Simulation summary

| compound | symmetry | case | expt. | method | remark | result |
|---|---|---|---|---|---|---|
| (001)-oriented tetragonal Mg$_{4}$In$_{4}$Sn surface | I4/mmm | d$_{slab}$ = 4.4 Å | - | HSE06 | - | density of states within about 0.2 eV of the Fermi level 0.444 states/eV per atom |
| (10-10)-oriented hexagonal Ca$_{3}$Pt$_{2}$In$_{3}$ surface | P-62m | d$_{slab}$ = 19.1 Å | - | r2SCAN | doubtful | density of states within about 0.2 eV of the Fermi level 0.536 states/eV per atom |
| tetragonal W$_{4}$Rh$_{5}$Zn | P4/mmm | - | - | LDA | doubtful: it includes the strain energy of another functional's geometry | energy of formation -0.26 eV per atom |
| (100)-oriented tetragonal Sr$_{2}$MnO$_{3}$Cl surface | P4/nmm | d$_{slab}$ = 5.8 Å | - | HISS | doubtful: this k-mesh is coarse for a metal | ionization potential 4.99 eV |
| Zr4NbPd3 | P4/mmm | (110) surface, 9.6 Å film | - | HSEsol | - | density of states within about 0.2 eV of the Fermi level 0.857 states/eV per atom |
| (0001)-oriented hexagonal In$_{2}$Se surface | P6$_{3}$/mmc | d$_{slab}$ = 22.5 Å | - | r2SCAN-L | doubtful: it includes the strain energy of another functional's geometry | surface energy 0.12 J/m² |
| rhombohedral Ni$_{4}$Zn | R-3m | neutral Zn on the Ni site (next to 9 Ni and 3 Zn), 35-atom simulation cell | - | PBEsol | - | density of states within about 0.4 eV of the Fermi level 1.246 states/eV per atom; spin polarisation near the Fermi level -41.48 %; net spin moment of the cell 10.42 μB; largest spin moment on one atom 0.599 μB |
| Sr2CdAs2 | Cmc21 | (100) surface, 8.8 Å film | - | LDA | - | ionization potential 3.58 eV |
| (11-20)-oriented hexagonal MgCuP surface | P6$_{3}$mc | d$_{slab}$ = 9.9 Å | - | HSE06 | doubtful: the cells may differ in a second way, such as a distortion that only some of them made, so their differences needn't come from the stated change | surface energy 0.69 J/m² |
| monoclinic Tl$_{4}$ZrS$_{4}$ | C2/m | Zn atom occupying a Tl lattice site (4-fold site), 1-in-12 replacement | - | r2SCAN | doubtful: the k-mesh, or the interpolation on it, may be too coarse | theoretical widest gap near the Fermi level 1.628 eV |
| hexagonal Ga$_{2}$AlN$_{2}$P | P6$_{3}$mc | Hg atom occupying a Ga lattice site (3-fold site), 25% Hg doping | - | r2SCAN+SOC | - | density of states within about 0.4 eV of the Fermi level 0.167 states/eV per atom |
| VW4O12 | I4/mmm | - | - | r2SCAN | - | density of states within about 0.4 eV of the Fermi level 0.293 states/eV per atom; spin polarisation near the Fermi level 27.31 %; largest spin moment on one atom 2.104 μB |
| tetragonal SrCa$_{11}$ | P4/mmm | neutral Ca-site vacancy (site 3 of 5), 24-atom supercell, Sr-rich conditions | - | r2SCAN | - | defect formation energy 1.34 eV |
| (11-20)-oriented hexagonal Nb$_{4}$AlC$_{2}$As surface | P-6m2 | d$_{slab}$ = 8.0 Å | - | HSE12s | - | density of states within about 0.2 eV of the Fermi level 0.507 states/eV per atom |
| orthorhombic Lu$_{2}$TlF$_{7}$ | Cmmm | - | - | PET-MAD-S 1.6 (machine-learned potential) | - | energy of formation -3.92 eV per atom |
| Rh4Pd | Immm | (001) surface, 13.5 Å film | - | HSE06 | - | work function 4.79 eV |
| ZrTiCu | I4mm | (110) surface, 8.6 Å film | - | r2SCAN | - | density of states within about 0.2 eV of the Fermi level 1.303 states/eV per atom |
| monoclinic Ag$_{4}$Cu$_{2}$Ni$_{3}$ | Cm | - | - | r2SCAN | - | net moment 0.11 μB per atom |
| tetragonal Hf$_{4}$TiCN$_{4}$ | I4/m | - | - | HSE06 | - | density of states within about 0.4 eV of the Fermi level 0.276 states/eV per atom |
| orthorhombic Cu$_{2}$GeS$_{3}$ | Imm2 | Si atom occupying a S lattice site (next to 2 Cu and 2 Ge), 1-in-15 replacement | - | r2SCAN | - | lattice constant a 3.736 Å; lattice constant b 11.03 Å; lattice constant c 5.353 Å; mean distance from the doped site to its 4 nearest neighbours 2.347 Å; change in volume per atom 0.444 % |
| tetragonal Sc$_{2}$Ni$_{4}$GaGe$_{3}$ | P-4m2 | - | - | GAM | - | density of states within about 0.4 eV of the Fermi level 0.633 states/eV per atom |
| orthorhombic TiNb$_{3}$Ir$_{4}$Co$_{4}$ | Imm2 | - | - | PBEsol | - | density of states within about 0.4 eV of the Fermi level 0.713 states/eV per atom; highest zone-centre vibration of the computed cell 276.8 cm⁻¹; energy of mixing from NbIrCo and TiIrCo in the P63/mmc structure -5.170 meV/atom |
| AuAg3 | Cmcm | (010) surface, 9.9 Å film | - | rMS-RPBEl | doubtful | density of states within about 0.2 eV of the Fermi level 0.302 states/eV per atom |
| monoclinic NbSe$_{2}$Br$_{2}$ | C2/m | Te atom occupying a Se lattice site (site 1 of 2), 1-in-20 replacement | - | r2SCAN+D3(BJ)-ATM | doubtful: it includes the strain energy of another functional's geometry | substitution energy 0.51 eV |
| tetragonal ordered Ba$_{0.25}$Sr$_{0.75}$S | P4/mmm | - | - | HSE06 | - | theoretical widest gap near the Fermi level 3.301 eV; theoretical gap between filled and empty levels 3.301 eV |
| rhombohedral MgSc$_{2}$Au$_{4}$In | R-3m | neutral In-site vacancy, relative to the pure elements, supercell of 32 atoms | - | vdW-DF3-opt1 | doubtful: it includes the strain energy of another functional's geometry | defect formation energy 1.80 eV |
| tetragonal La$_{2}$Pt$_{3}$NiSi$_{4}$ | P-4m2 | neutral Pt-site vacancy (4-fold site), 30-atom simulation cell | - | r2SCAN | - | density of states within about 0.4 eV of the Fermi level 0.488 states/eV per atom |
| monoclinic In$_{2}$Ge$_{2}$O$_{7}$ | - | Re atom occupying an In lattice site, 1-in-6 replacement | undoped In2Ge2O7 (C2/m): band gap = 4.43 eV | HSE06 | doubtful: the moment doesn't fit the electron count, so bands are partly filled on this k-mesh | theoretical widest gap near the Fermi level 2.020 eV; theoretical gap between filled and empty levels 0.000 eV; net spin moment of the cell 2.75 μB; largest spin moment on one atom 2.520 μB |
| spinel MnFe2O4 | Fd-3m | Pt substituting for Fe, 1 in 8 | - | PBEsol | - | density of states within about 0.4 eV of the Fermi level 0.679 states/eV per atom; spin polarisation near the Fermi level -44.00 %; net spin moment of the cell 33.24 μB; largest spin moment on one atom 3.786 μB |
| TiMo2VS8 | P3m1 | Se substituting for S (site 2 of 8), 1 in 24 | - | r2SCAN | - | density of states within about 0.4 eV of the Fermi level 0.193 states/eV per atom; spin polarisation near the Fermi level -20.77 %; net spin moment of the cell 2.898 μB; largest spin moment on one atom 0.988 μB |
| (100)-oriented tetragonal Sr$_{3}$BiS$_{4}$ surface | I4/mmm | d$_{slab}$ = 9.0 Å | - | PBEsol | - | density of states within about 0.2 eV of the Fermi level 0.134 states/eV per atom |
| triclinic Ca$_{4}$Cu | P-1 | - | - | rMS-RPBEl | - | density of states within about 0.4 eV of the Fermi level 0.915 states/eV per atom |